Simulation summary

crystal  space group  system  functional  remark  result
α-cristobalite SiO$_2$(101) with 4.9 Q3 silanols (single Si-OH) per nm²  -  reaction O-Hf(NEtMe)3* + iPrOH → O-Hf(NEtMe)2(OiPr)* + HNEtMe (co-reactant's ligand exchange; following O-H* + Hf(NEtMe)4 → O-Hf(NEtMe)3* + HNEtMe; the grafted Hf is bonded to one O and one OH of the surface), 1.63 nm² surface cell  transition-state theory on rev-vdW-DF2//r2SCAN+rVV10  r2SCAN+rVV10 missed its lab check on barriers; the products lie above the transition state  log10 k$_{ads}$→TS (k in s⁻¹) at 100 °C 9.6; log10 k$_{ads}$→TS (k in s⁻¹) at 200 °C 10.2; log10 k$_{ads}$→TS (k in s⁻¹) at 300 °C 10.7; log10 k$_{ads}$→TS (k in s⁻¹) at 400 °C 11.0
amorphous In-Ga oxide (In:Ga = 2:1)  -  O atom (bonded to 1 In and 2 Ga; 3.85 Å from the defect) at an O vacancy holding two H (charge 0; as two H on metals; the missing O was bonded to 4 In; nearest metals In at 2.2 Å, In at 2.2 Å, In at 2.3 Å, In at 2.4 Å and Ga at 3.7 Å)  r2SCAN  such values missed their lab check; a learned potential made the glass  nuclear quadrupole coupling constant C_Q of ¹⁷O 4.44 MHz; EFG asymmetry parameter η 0.40
reaction AlH3(N(CH3)3)* → AlH3* + N(CH3)3* on Ir(111) precovered with 1.9 hfac per nm²  -  1.61 nm² cell, hfac: hexafluoroacetylacetonate  harmonic transition-state theory on r2SCAN+rVV10//rev-vdW-DF2  the same calculation in rev-vdW-DF2 missed its lab check on clean surfaces' barriers; it may split as it lands; the barrier may be too high, as the path starts above the reactants' lowest state; only an estimate, as no saddle converged; may be too fast, as any rise to the separated fragments isn't counted; further bonds break past the saddle  log10(k$_f$/s⁻¹) at 200 °C -13.6; log10(k$_f$/s⁻¹) at 300 °C -8.9; log10(k$_f$/s⁻¹) at 400 °C -5.6
Al-O bond breaking by H$_3$PO$_4$(aq) in Al$_2$O$_3$ modeled as an AlF$_2$(H$_2$O)-OAl(OH)$_2$(H$_2$O) cluster  -  3 additional explicit waters, etchant concentration 1 mol/L, via initial coordination of the entering group to the metal  r2SCAN-D4/SMD//B3LYP-D4  this method missed its lab check; the metal has fewer neighbors than in many solids, so may react far more easily than its film; the metal may hold too few waters; ωB97M-V's barriers on metals are below measured ones; forms with a further bridge, which can be much lower, were left out  maximum Gibbs energy rise from the reactants or any minimum to a later transition state at 25 °C 38.5 kJ mol⁻¹; log10 of the reaction rate per bond in 1/s from the Eyring equation at 25 °C with 1 M etchant 6.1
antipolar Pbca Hf$_{0.5}$Zr$_{0.5}$O$_2$ (100) slab in vacuum (6 cation layers)  -  planes indexed in a 10.0 × 5.2 × 5.1 Å lattice, alternating hafnium and zirconium planes, oxygen adatoms bound as peroxide at 1 per 27 Å² on each face  r2SCAN+rVV10  not checked against measurements  surface formation energy (mean of both faces, relative to the crystal and free O2 at 0 K) 2.3 J m⁻²; E$_{rel}$ w.r.t. monoclinic P21/c bulk and O$_2$(g) at 0 K 642.9 meV per cation; parent bulk phase energy with the monoclinic (P21/c) bulk set to zero 21.6 meV per cation; magnitude of the vacuum-level offset between the two faces 0.00 eV
amorphous Ga-Zn-O with Ga:Zn = 5:1  -  O atom (bonded to 2 Ga and 1 Zn at 1.82 to 2.00 Å) (the higher in coupling of 2 such), quenched sample no. 8, free of defects  HSE06 on r2SCAN geometries  such values missed their lab check; a learned potential made the glass  nuclear quadrupole coupling constant C_Q of ¹⁷O 5.84 MHz
amorphous In-Zn-O with In:Zn = 1:5  -  O atom (neighbours Zn at 1.94 Å (which has 4 O), Zn at 1.96 Å (4 O), Zn at 1.96 Å (4 O), Zn at 2.03 Å (5 O)), melt-quench model no. 5, without defects, 1 eV smearing, energy calibration from the experimental ZnO peak position  r2SCAN with a full core hole  such values missed their lab check; a learned potential made the glass  O K-edge XANES onset energy at σ = 0.25 Mb 532.26 eV; intensity-weighted mean energy of the O K-edge absorption (528–548 eV) 538.74 eV; energy of the 1st of 3 peaks in the oxygen K-edge X-ray absorption spectrum 534.6 eV; absorption peak position E$_{peak}$ at the O K edge (peak 2 of 3) 537.3 eV; O K-edge XANES peak position (peak 3 of 3) 543.1 eV
cubic Y2O3  Ia-3  Ca on Y's site next to F on O's site, charge +1, spin 1/2, on the Y site with 6 O at a mean 2.28 Å, about C1 symmetry, nucleus: Y with 6 O at 2.16 to 2.55 Å, 2.55 Å from the atom with the most spin  PBEsol on HSE06 geometries  -  atomic spin population (Voronoi partitioning) -0.003 electrons
rutile germania  -  yttrium substituting for germanium, charge 0, spin 1/2, about Cs symmetry, nucleus: Ge with 6 O at 1.79 to 1.93 Å, 1.93 Å from the atom with the most spin  DD-PBE0 on HSE06 geometries  -  ⁷³Ge NQCC (eQV_zz/h) 29.6 MHz; atomic spin population (Voronoi partitioning) -0.008 electrons
a 6-atom Re cluster on Co(0001)  -  lowest heaped or upright form  RPBE  -  minimum Re–Re distance within the cluster 2.41 Å; d$_{min}$ to surface Co 2.40 Å; net atomic charge summed over the cluster, Bader method 0.20 e; cluster-projected net spin moment, Hirshfeld scheme 1.9 μ_B; energy to detach the cluster from the support with its shape held frozen (positive if bound) 12.78 eV
hydroxylated (001) surface of anatase TiO$_2$ with 4.7 terminal OH groups per nm²  -  O atom (bonded to H and P; donating an H bond to O; O-P 1.57 Å) of intact adsorbed BuPO3H2, coverage = 0.78/nm2  PBEsol ΔSCF on r2SCAN+rVV10 geometries  not checked against measurements; the real surface's full reconstruction is left out  core-level O 1s binding-energy shift (relative to O bonded to H and P in gaseous BuPO3H2) -1.04 eV
interstitial O near the interface of amorphous HfO2 on amorphous In3GaZn2O8  -  5.4 Å into the amorphous In3GaZn2O8 from interface 2, bonded to 2 O at charge +2, bonded to 2 In + 1 Zn at charge -2, Fermi level at the VBM of amorphous In3GaZn2O8, against O2 molecules  HISS  one site in one model; its depth differs with its charge; not checked against measurements  E$_{form}$(q = +2) -1.22 eV; E$_{form}$(q = +1) 0.07 eV
Ti (titanium)  No. 194  interstitial lithium diffusion  PBEsol on r2SCAN geometries  not checked against measurements; a lower path may be missing  dissolution energy of Li at the rate-limiting saddle point (reference: bulk lithium) 2.94 eV
bilayer of GaSe-type Ga2SSe (S-Ga-Ga-Se from the bottom) on GaSe in AbbA BccB stacking  -  bottom-up stacking notation, uppercase anions, strained into a commensurate 1×1 cell  optB86b-vdW  not checked against measurements  electrostatic potential step Δφ across the slab (vacuum above minus below) 223.0 mV; interlayer shear mode (SM) frequency for rigid layers 14.5 cm-1; wavenumber of the rigid-layer breathing mode 26.0 cm-1
C diffusion along the Σ19 (331)[1-10] symmetric tilt grain boundary in fcc Cu  -  -  PBEsol  the same calculation in r2SCAN missed its lab check  segregation energy referenced to the solute's lowest-energy site in bulk Cu (negative values favor segregation) -0.98 eV
rearranged form of amorphous InGaZnO4 with OH, then modified (OH replaced by Cl: 3.4 per nm²)  -  recoil ejection of Zn from the surface, kick along the outward normal to the Zn atom, which has 3 Zn-O and 1 Zn-Cl bonds to the surface and lies 1.79 Å below the highest atom, 1.16 nm² cell at 0 K, one trajectory after a recoil of 14.59 eV, the departing fragment being the kicked atoms with any ligands that hung on them, less any that have broken away  r2SCAN molecular dynamics  a learned potential made the glass  surface-ward force on the departing fragment at 192.41 fs 1.14 eV/Å
Sn_4 on TiN(111):F, with F in all sites of the next N layer  -  lowest-energy geometry found, no chemical reaction with the support  RPBE  the same calculation in r2SCAN+rVV10 missed its lab check; an idealized termination  cohesive energy per atom of the adsorbed cluster, including its bonding to the surface, vs. free atoms (positive = bound) 2.09 eV; E$_{frag}$ (2 + 2 atoms, fragments adsorbed) 3.51 eV
H-decorated V_N near the interface between Si$_3$N$_4$ and the polar Al$_{0.25}$Ga$_{0.75}$N surfaces  -  interface 1: metal-face Al$_{0.25}$Ga$_{0.75}$N(0001)/Si$_3$N$_4$, 1.4 Å into Al$_{0.25}$Ga$_{0.75}$N  HSE06  one site in one model; the passivant doesn't stay bonded at the defect; its depth differs with its charge; not checked against measurements  passivation energy referenced to molecular H$_2$ (negative = exothermic, E$_F$ at mid-gap of Al$_{0.25}$Ga$_{0.75}$N) -0.53 eV
amorphous In-Ga-O with In:Ga = 1:2  -  O atom (bonded to 3 In and 1 Ga; 3.12 Å from the defect) at an O vacancy (charge +2; the missing O was bonded to 2 In and 1 Ga; nearest metals In at 1.6 Å, Ga at 2.6 Å, In at 2.6 Å, Ga at 3.1 Å and Ga at 3.6 Å)  HSE06 on r2SCAN geometries  such values missed their lab check; a learned potential made the glass; includes a lasting rearrangement of the glass  nuclear quadrupole coupling constant C_Q of ¹⁷O -2.76 MHz
initially clean, unterminated 4H-SiC(11-20) after adsorbing 29.8 nm⁻² of O  -  reaction 1/2 O2(g) → O(surface), 1.07 nm² surface cell  rev-vdW-DF2//r2SCAN+rVV10  r2SCAN+rVV10 missed its lab check on metals; a rebuilt layer, which a real surface needn't reach  mean energy of reaction for building up this coverage from zero -3.38 eV; incremental reaction energy, averaged from 22.4 per nm² up to this coverage -3.01 eV
a-InGaZnO (In:Ga:Zn = 1:1:2)  -  O atom (neighbours Ga at 1.85 Å (which has 4 O), Ga at 1.87 Å (4 O), Zn at 1.89 Å (4 O); 3.71 Å from the defect) at an O vacancy (charge 0; the missing O was bonded to 2 Ga and 1 Zn; nearest metals Zn at 1.5 Å, Ga at 1.8 Å, Ga at 2.1 Å, Zn at 3.1 Å and Zn at 3.3 Å)  LAK on r2SCAN geometries  such values missed their lab check; a learned potential made the glass; includes a lasting rearrangement of the glass  nuclear quadrupole coupling constant C_Q of ¹⁷O 3.97 MHz; EFG asymmetry parameter η 0.48
YF$_3$(010) slab  -  ligand transfer F* + AlCl(CH3)2 → Cl* + AlF(CH3)2, which hands Cl to a top Y atom (originally bonded to 8 F), 1.66 nm² surface cell  r2SCAN+rVV10  -  new chlorine–yttrium bond length in the product 2.74 Å
solid C8H18S2Te (SMILES CC(C)(C)S[Te]SC(C)(C)C)  -  molecular crystal, space group C2/c, 2 formula units per primitive cell  rev-vdW-DF2  -  mean Te-S bond length 2.450 Å; minimum intermolecular Te–S distance 3.41 Å; shortest intermolecular d(H···H) 2.24 Å; minimum intermolecular Te–H distance 3.10 Å
non-crystalline Y$_2$Si$_2$O$_7$  -  reaction Si-O + HF → Si-F + H-O of one molecule with one Si-O bond, for one 1.58 Å Si–O bond chosen for a low-energy transition state, attacked Si bonded to 4 O, leaving O bonded to 1 Si and 2 Y at 99° and 158° to that bond  r2SCAN+rVV10  this method missed its lab check on reaction energies; a learned potential made the glass; other bonds change too; the search is unsure in glasses with a metal; the molecule splits at another bond first; the attacked bond doesn't fully break  product-state energy with the free molecule plus empty glass as the zero of energy (negative = more stable) -0.53 eV
Dy2O3  Ia-3  interstitial Pt  r2SCAN with HSE06 band edges  a lower state may be missing; spin-orbit coupling matters here, and is left out; less sure for a partly filled d or f shell; an unsure finite-size correction; a charge may not be stable; the host's gap may be too narrow  charge-state transition level (4+/3+) referenced to the VBM 1.42 eV; charge-state transition level (4+/3+) under the CBM 4.03 eV; charge-state transition level (3+/2+) referenced to the VBM 1.57 eV; charge-state transition level (3+/2+) under the CBM 3.88 eV
gaseous TeCl(NHtBu)⁺  -  doublet, cation of: (tert-butylamido)chlorotellurium  ωB97X-D3(BJ)  the ion is at best metastable  vibrational zero-point energy 3.799 eV
aqueous HF + H$_3$O⁺ etch step on an oxidized Sn nitride surface (cluster Sn(OH)$_3$-NHSn(OH)$_3$, Sn-N bond broken)  -  3 additional explicit water molecules, 1 M preassociated etchant, incoming ligand binds to the metal first  ωB97M-V/C-PCM//B3LYP-D4  this method missed its lab check; includes the metal's uptake of water; the metal may hold too few waters; forms with a further bridge, which can be much lower, were left out  G(reactant complex) − G(separated reactants) at 25 °C -144.0 kJ mol⁻¹; G(TS2) − G(separated reactants) for Sn–N bond breaking with H transfer at 25 °C -96.1 kJ mol⁻¹; free energy of the product complex with respect to the isolated reactants at 25 °C -219.4 kJ mol⁻¹
supported Sn_4 cluster on a single layer of MoSe$_2$  -  lowest-energy geometry found, no chemical reaction with the support  HSE06+D3(BJ)//r2SCAN+rVV10  the same calculation in r2SCAN+rVV10 missed its lab check; a much lower form may have been missed; the heaped form may be barely stable, or a saddle; the flat form isn't level  binding energy per atom relative to isolated adatoms (positive = bound) 1.35 eV; cohesive energy per atom of the adsorbed cluster, including its bonding to the surface, vs. free atoms (positive = bound) 2.68 eV; E$_{frag}$ (2 + 2 atoms, fragments adsorbed) 2.15 eV
Ta(CH$_3$)$_3$Cl$_2$/Al-terminated Al$_3$Ta(110) with an Ta precoverage of 17.9 nm⁻²  -  surface cell area 1.4 nm²  rev-vdW-DF2  it may split as it lands  shortest Ta_ads–Ta_surf distance 2.73 Å; minimum adsorbate–surface C–Ta distance 2.30 Å; minimum adsorbate–surface H–Ta distance 2.04 Å; minimum adsorbate–surface Cl–Ta distance 2.48 Å; length of the longest Ta-C bond within the adsorbed species 2.52 Å; d(Ta–H) in the adsorbate 2.16 Å
amorphous In-Ga-Zn oxide (In:Ga:Zn = 4:1:1)  -  O atom (bonded to 3 In and 1 Zn; 2.87 Å from the defect) at an O vacancy holding one H (charge -1; as H on metal; the missing O was bonded to 2 In, 1 Ga and 1 Zn; nearest metals Zn at 2.0 Å, In at 2.2 Å, In at 2.3 Å, Ga at 2.5 Å and Ga at 3.3 Å)  r2SCAN  not checked against measurements; a learned potential made the glass; it may ionize in a larger cell; metals trap two of the electrons, and in HSE06 such forms are almost never as stable as charge +1; without the cell's charged background, about 0.2 eV higher per unit of positive charge; with the core hole its sign may differ  O 1s XPS binding energy shift (initial-state approximation) referenced to the mean of all O sites in the defect-free film -0.26 eV; initial-state oxygen 1s core-electron binding energy minus that of the same atom without the defect -0.09 eV
amorphous In$_2$O$_3$ (a-In$_2$O$_3$)  -  O atom (bonded to 3 In at 2.03 to 2.15 Å) (the lower in coupling of 2 such), quenched sample no. 7, free of defects  r2SCAN  such values missed their lab check; a learned potential made the glass  nuclear quadrupole coupling constant C_Q of ¹⁷O 3.28 MHz; EFG asymmetry parameter η 0.72
O dangling bond (backed by two Hf) with Cl in place of the O near the interface of amorphous HfO2 on monolayer MoS2  -  in the amorphous HfO$_2$, 1.4 Å away from interface 2  HISS  one site in one model; not checked against measurements  passivation reaction energy (negative if exothermic) exchanging atoms with Cl2 molecules and O2 molecules (Fermi level at mid-gap of monolayer MoS2) -0.52 eV